Calculated properties

Crystal; Case; Functional; Remark; log10 of the rate constant for desorption in s⁻¹ at 200 °C; log10 of the rate constant for desorption in s⁻¹ at 300 °C; log10 of the rate constant for desorption in s⁻¹ at 400 °C
AlH2(dmap) adsorbed on Al/Cu-terminated θ-CuAl2(101); dmap: 1-dimethylamino-2-propoxide; detailed balance with unit sticking on optB88-vdW//rev-vdW-DF2; "the same calculation in rev-vdW-DF2 missed its lab check on binding energies; a bond is so stretched that an adsorbate may be little more than its pieces"; 0.2; 3.3; 5.4
cyclic surface species cyclo[CH₂CH₂CH₂CH₂CH₂] on the mixed cobalt/silicon-terminated CoSi₂(110) face; -; detailed balance with unit sticking on rev-vdW-DF2; this method missed its lab check on binding energies; 10.7; 11.5; 12.1
N(CH₃)₃(ads) on RuAl(110) with Al/Ru termination; -; detailed balance with unit sticking on optB88-vdW//rev-vdW-DF2; the same calculation in rev-vdW-DF2 missed its lab check on binding energies; 5.5; 7.4; 8.7
adsorbed AlF(CH₃CH(CH₂)CH₃)2 on the aluminum-terminated (10-11) surface of Ni₂Al₃; -; detailed balance with unit sticking on optB88-vdW//rev-vdW-DF2; the same calculation in rev-vdW-DF2 missed its lab check on binding energies; -5.7; -1.4; 1.5